Computed values

tetragonal Au2AgZn intermetallic (P4/mmm) by AM05 => E_form -0.16 eV atom⁻¹
trigonal platinum iridium nickel silicide PtIrNi2Si2 (P3m1) by r2SCAN => E_form -0.49 eV atom⁻¹
InGa5BAs7 (R3m) by PET-OMAD-S+D3(BJ) (machine-learned potential) => E_form -0.10 eV atom⁻¹
monoclinic La1 S2 Te2 Tl2 Y1 (P2/m) by PET-MAD-S 1.6 (machine-learned potential) => E_form -1.48 eV atom⁻¹